Calculated properties

TASK run on Ge dangling bond (backed by two Ge and one O) with added O near the interface of GeO2 on Ge(001), distance from interface 1 into the Ge: 0.8 Å (remark: one site in one model; one charge is only metastable; a lower structure may be missing; the passivant also bonds to other atoms; includes a wider rearrangement of the stack; its depth differs with its charge; the same calculation in HSE06 missed its lab check) finished: trap energy E_T − E_V for the +1/-1 transition, referenced to the Ge valence band = -0.09 eV, trap energy E_T − E_V for the 0/-1 transition, referenced to the Ge valence band = -0.18 eV